Computed values

| formula | symmetry | functional | heat of formation [eV atom⁻¹] |
|---|---|---|---|
| VMoS4 | P-6m2 | r²SCAN+rVV10 | -1.02 |